Calculated properties

| compound | case | theory | remark | zero-point energy [eV] | harmonic wavenumber [cm-1] |
|---|---|---|---|---|---|
| gaseous ScBr | name: scandium monobromide | ωB97X-D3(BJ) | a ground state's spin is unsure | 0.019 | 314 |